Calculated properties

PbCl2-type ThS2 (Pnma)
functional: Boltzmann equation in r2SCAN
isotropic average of the lattice thermal conductivity tensor at 300 K (Boltzmann transport, r2SCAN meta-GGA): 2.54 W/m·K